{"formula": "amorphous InGaZnO4 of low density (5.53 g/cm³)", "case": "Ga atom (bonded to 4 O; 3.94 Å from the defect) at interstitial H (charge -1; as H on metal; nearest metals Ga at 1.5 Å, Ga at 2.5 Å, Zn at 2.8 Å, Ga at 3.3 Å and Ga at 3.4 Å)", "xc": "DFT (r2SCAN)", "remark": "not checked against measurements; a learned potential made the glass; usually not the lowest form at this charge; includes a lasting rearrangement of the glass; without the cell's charged background, about 0.2 eV higher per unit of positive charge; with the core hole its sign may differ", "initial-state Ga 1s core-level binding energy shift relative to the Ga average in the defect-free film [eV]": -0.09, "initial-state chemical shift of the Ga 1s XPS binding energy from the same atom's defect-free value [eV]": 0.01}
{"formula": "amorphous Ga2O3", "case": "Ga atom (bonded to 5 O; 2.43 Å from the defect) at interstitial H (charge +1; as a hydroxyl; nearest metals Ga at 2.3 Å, Ga at 2.4 Å, Ga at 2.5 Å, Ga at 2.7 Å and Ga at 3.1 Å)", "xc": "DFT (r2SCAN)", "remark": "not checked against measurements; a learned potential made the glass; without the cell's charged background, about 0.2 eV higher per unit of positive charge; with the core hole its sign may differ", "initial-state Ga 1s core-level binding energy shift relative to the Ga average in the defect-free film [eV]": 0.08, "initial-state chemical shift of the Ga 1s XPS binding energy from the same atom's defect-free value [eV]": 0.28}